Simulation summary

At the r²SCAN level, RbAsP2O8 (P-3) shows a rubidium 4p occupation number per atom of 6.0, an occupied Rb 4p band center relative to the valence band maximum of -7.52 eV, an arsenic 4s occupation number per atom of 0.6, an occupied As 4s band center relative to the valence band maximum of -11.61 eV, an arsenic 4p occupation number per atom of 1.2 and an occupied As 4p band center relative to the valence band maximum of -7.88 eV.